At the r²SCAN level, YAuAl₂ (Cmcm) shows a calculated E_gap of 0.00 eV.
According to r²SCAN, Mg₅FeRh₆ (Immm) has a cell volume per atom of 14.4 Å³ per atom.
According to r²SCAN+rVV10, AgCu₂TaSe₄ (P4̄2m) has a ρ_calc of 6.28 g cm⁻³, a signed distance to the hull of all other phases (positive above) of 0 meV atom⁻¹ and an atomisation energy per atom of 4.35 eV atom⁻¹.
At the r²SCAN level, the (001) surface of NiCoS₄ (P2₁/c) shows a surface energy γ of 0.51 J/m².
According to AMSET without the carriers' screening of phonons (r²SCAN's bands fitted to HSE06's, with spin-orbit coupling), Zn₂Sn₂Sb₃P (C2) (temperature: 900, bands: hse06, carriers: electrons, doping: 19) has a fraction of electron scattering due to polar phonons in the pure crystal at 900 K of 71 %, a polar optical phonon scattering rate of electrons in the pure crystal at 900 K of 17.6 per ps, an AMSET n-type conductivity at 900 K for n = 10¹⁹ cm⁻³ of 368 S/cm and an AMSET thermopower at n = 10¹⁹ cm⁻³ and T = 900 K of -314 uV/K.
According to r²SCAN, quasi-harmonic to first order, SrSiO₃ (Pm3̄m) has a r²SCAN orientation-averaged coefficient of linear thermal expansion at room temperature of 10.3 10⁻⁶/K, a mean αL (r²SCAN, 300–1000 K) of 12.4 10⁻⁶/K, a mode-averaged Grüneisen parameter at room temperature calculated with the r²SCAN functional of 2.23 and an αV BT (300 K, r²SCAN) of 6.84 MPa/K.
At the phonons at Γ and the response to a field (r²SCAN) level, K₂Mg₂Si₂O₇ (P3̄1m) shows a DC dielectric constant specified in the AMSET settings of 7.6 and an effective polar optical phonon energy ħω_po of 68 meV.
At the rev-vdW-DF2 level, Ba₃InN (Imma) shows a magnetic moment of 0.00 Bohr magnetons per atom.
At the r²SCAN level, the (211) surface of Nb4Ni4Si7 (I4/mmm) (no spin) shows a surface energy γ of 2.02 J/m².
At the r²SCAN level, the (109) surface of Ta₅W₄ (I4/mmm) shows a surface energy γ of 3.00 J/m².
According to HSE06, alpha-Li₅AlO₄ has a calculated lowest direct bandgap of 6.63 eV.
At the r²SCAN level, ZnIn₄P₄S (R3m) shows a calculated lowest direct bandgap of 0.98 eV.
At the r²SCAN level, In₆TeO₁₂ (R3̄) shows a ρ_calc of 7.16 g cm⁻³, a signed distance to the hull of all other phases (positive above) of 4 meV atom⁻¹ and an atomisation energy per atom of 4.39 eV atom⁻¹.
According to r²SCAN+rVV10, Na₃PO₄ (Pmn2₁) has a ρ_calc of 2.54 g cm⁻³, a signed distance to the hull of all other phases (positive above) of 22 meV atom⁻¹ and an atomisation energy per atom of 4.68 eV atom⁻¹. Experimentally, Na3PO4 (P-421c) has a cohesive energy of 3550.7 kJ/mol (enthalpy of atomisation at 298.15 K).
At the r²SCAN+U level, Li₂NiMn₃O₈ (R3̄m) shows a K0 of 133 GPa.
At the r²SCAN level, Fe₃P (I4̄) shows a G-modulus of 74 GPa and an elastic modulus (E) of 194 GPa.
According to strained cells' stresses (r²SCAN), InGeO₃ (P3̄1m) has a longitudinal elastic constant cl (input to AMSET) of 183 GPa.
At the r²SCAN level, V2InC (P63/mmc) shows a formation energy of -0.44 eV atom⁻¹.
According to r²SCAN, the (001) surface of TaGe (Pnma) has a work function of 4.26 eV.
According to a constant relaxation time in r²SCAN with spin-orbit coupling, PbSnTe₂ (R3̄m) (temperature: 600, doping: 19) has a Seebeck coefficient at 600 K and an electron concentration of 10¹⁹ cm⁻³ in the constant relaxation time approximation of -133 uV/K and a thermoelectric power from the band structure alone for 10¹⁹ holes/cm³ at 600 K of 202 uV/K.
According to r²SCAN+U, Ra4MnTiO8 (Cmmm) has a maximum atomic magnetic moment μ_max of 2.66 μB, a Js of 0.00 T and an E(lowest non-FM order) − E(FM) of -5 meV per magnetic atom.
According to r²SCAN, CuZn₃InS₅ (P1) has a magnetic moment of 0.00 Bohr magnetons per atom.
At the Boltzmann equation in the hybrid HSE06 level, wurtzite-derived Mg₂PN₃ shows a coherence fraction κC/κL at room temperature (HSE06, BTE) of 1.37 %, a ratio of maximum to minimum directional lattice thermal conductivity at room temperature from the Boltzmann transport equation with HSE06 of 1.40, a LTC in the most thermally resistive direction at room temperature from the phonon Boltzmann equation at the HSE06 level of 23.51 W m⁻¹ K⁻¹, a mean relative phonon linewidth at room temperature (BTE, HSE06) of 0.88 % and an orientation-averaged phonon thermal conductivity at room temperature calculated with the HSE06 hybrid functional of 28.7 W m⁻¹ K⁻¹.
According to r²SCAN+rVV10, Th2TlH4 (I4/mcm) has a cell volume per atom of 14.1 Å³ per atom.
At the r²SCAN+U level, Fe₂GeO₄ (Fd3̄m) shows a four-phonon contribution to the total scattering rate of heat-carrying phonons at room temperature (BTE, r2SCAN+U) of 3.1 %.
According to r²SCAN+rVV10, the (310) surface of La₂O₂(SO₄) (C2/c) has a surface energy γ of 0.84 J/m².
At the DD-RSH-CAM with spin-orbit coupling level, NaCl-type KBr shows a calculated E_gap of 7.72 eV. Measurements on it find a band gap of 7.4 eV.
At the LDA level, the (0001) surface of Nb₄H₃Se₂S₆ (P6₃/mmc) shows a surface energy γ of 0.13 J/m².
According to r²SCAN, the (211) surface of Na₂Sr₆Ir (Fm3̄m) has a work function of 2.59 eV.
At the r²SCAN level, the (111) surface of Hf₄Os₅Al (P4/mmm) shows a surface energy γ of 2.90 J/m².
At the a learned potential, on a structure that it relaxed and DFT didn't level, Hf₂CuGa₃ (Cm) (partner: sapphire(0001)) shows a MLIP work of adhesion to sapphire(0001) (MLIP-relaxed, not DFT-relaxed) of 1.88 J/m² and a ratio of work of adhesion on sapphire(0001) to work of cohesion (computed and relaxed with a machine-learning potential, not DFT) of 0.45.
According to r²SCAN, Au₂SiO₃ (Cmcm) has a K0 of 54 GPa.